When an O atom (bonded to 2 In and 2 Zn; 2.63 Å from the defect) at interstitial H (charge +1; as a hydroxyl; nearest metals Zn at 2.4 Å, Zn at 2.4 Å, In at 2.7 Å, In at 2.7 Å and In at 2.7 Å) in amorphous InGaZnO4 of low density (5.24 g/cm³) is calculated with r2SCAN meta-GGA (remark: such values missed their lab check; a learned potential made the glass), the C_Q(¹⁷O) is -1.29 MHz and the electric field gradient asymmetry parameter is 0.17.